compound; system; functional; angle between the Co–C and Co–O bonds [degrees]; angle between the Co–N and Co–O bonds [degrees]
gaseous Co(CO)2(NO)(OH2); name: aquadicarbonyl(nitrosyl)cobalt; ωB97X-D3(BJ); 99; 111